Calculated properties

1. tetragonal dicesium chromium tetrachloride [I4/mmm, tetragonal], ε_biax = +2% in the (001) plane, all other strains zero: DFT (PBE) D(E_F) 0.127 states/eV per atom, spin polarization near the Fermi level 100 %, largest on-site spin moment 4.136 μ_B, E(ε) − E(0) 3.196 meV atom⁻¹, half-trace of the in-plane stress tensor (compression negative) 0.783 GPa
2. monoclinic NiRuGe₂ [P2₁, monoclinic]: DFT-LDA D(E_F) 0.151 states/eV per atom
3. orthorhombic AgAu₇ [Pmmm, orthorhombic], uniaxial [001] strain of +0.75%: PW91 D(E_F) 0.294 states/eV per atom
4. TiSSe [P-3m1]: GFN1-xTB (tight binding) (remark: doubtful: it relaxed to a cell whose proportions differ from the given one's by over 8%) D(E_F) 0.478 states/eV per atom
5. tetragonal Sn₂CGe [P4̄m2, tetragonal]: rev-vdW-DF2 D(E_F) 0.154 states/eV per atom, ⟨v_F⟩ 3.713 10⁵ m/s